DFT results

## yttrium-doped zinc blende AlN, 50 at.% on the cation sublattice, stress-free, one quasi-random Al24Y24N48 cell
r²SCAN+rVV10 results
effective coordination number (ECN) of Al: 4.0
average bond length of Al: 1.936 Å
effective coordination number (ECN) of Y: 4.0
average bond length of Y: 2.240 Å
effective coordination number (ECN) of N: 3.3
average bond length of N: 2.023 Å

## Al0.75Sc0.25N (wurtzite), Y content 16.7% of cation sites, (0001) film at -1% biaxial strain, one quasi-random Al28Sc12Y8N48 cell
r²SCAN+rVV10 results
effective coordination number (ECN) of Al: 3.9
average bond length of Al: 1.910 Å
effective coordination number (ECN) of Y: 4.0
average bond length of Y: 2.209 Å
effective coordination number (ECN) of Sc: 4.0
average bond length of Sc: 2.088 Å

## wurtzite Al0.75Sc0.25N with Y on 8.33% of the cation sites, (0001) film at -3% biaxial strain, one quasi-random Al32Sc12Y4N48 cell
r²SCAN+rVV10 results
effective coordination number (ECN) of Al: 4.0
average bond length of Al: 1.888 Å
effective coordination number (ECN) of Y: 4.0
average bond length of Y: 2.177 Å
effective coordination number (ECN) of Sc: 3.9
average bond length of Sc: 2.060 Å

## planar-constrained hexagonal h-Al0.67Sc0.33N with 2.08% of the cations replaced by Mg and 2.08% by Ti, stress-free, one quasi-random Al30Sc16TiMgN48 cell
r²SCAN+rVV10 results
effective coordination number (ECN) of Al: 4.6
average bond length of Al: 1.977 Å
effective coordination number (ECN) of Sc: 4.9
average bond length of Sc: 2.111 Å
effective coordination number (ECN) of Mg: 4.6
average bond length of Mg: 2.115 Å